Computed values

With PW91, we obtain for Pb2SnCd2Se5 (R3m) a V/N of 26.9 A^3/atom.
Calculations on rhombohedral germanium telluride with PBE yield a calculated E_gap of 0.54 eV. Measurements on GeTe (R3m) find an optical gap of 0.8 eV (crystalline, approximate absorption edge, probably Burstein-shifted above the true gap).
Calculations on Pb4S2TeSe (Pm) with LDA yield a V/N of 27.7 A^3/atom.
Calculations on K2Ca2AsBi (P4mm) with LAK yield a G_Hill of 11.93 GPa, a VRH-averaged elastic modulus E of 30.39 GPa, an elastic stiffness coefficient c11 of 47.18 GPa, an elastic stiffness coefficient c12 of 5.10 GPa and an elastic stiffness coefficient c13 of 14.29 GPa.